Computed values

BLYP predicts that MoTiCSi (R3m) (at 1.5 GPa) has a calculated energy gap of 0.00 eV. DFT-r2SCAN gives rhombohedral InGaAl₃Sb₅ (indium gallium aluminum antimonide) (No. 160) (+3% biaxial strain in the (0001) plane) a calculated energy gap of 0.16 eV. HSEsol predicts that Ge2Sb2Se5 (Cm) (+1.5% uniaxial strain along [100]) (remark: doubtful: the cells may differ in a second way, such as a distortion that only some of them made, so their differences needn't come from the stated change) has a calculated energy gap of 0.32 eV. r2SCAN+D4 predicts that orthorhombic C₂N₂Se₃ (No. 62) (on the lattice of C2N2S3) has a calculated energy gap of 2.02 eV.